{"formula": "Mg2Pt5In", "sg": "Pbam", "xc": "r²SCAN", "interband contribution to ε2 at 3 eV": 12, "interband contribution to ε2 at 5 eV": 6.5}
{"formula": "SrMgSn2Se4", "sg": "P2/m", "xc": "HSE", "computed band gap [eV]": 0.80}